formula; symmetry; theory; remark; energy of mixing from BeZnTe2 and BeZnSe2 in the Pmc21 structure [meV/atom]
BeZnTeSe; Pmc21; hybrid DFT (HSE06); doubtful: it includes the strain energy of another functional's geometry; 42.31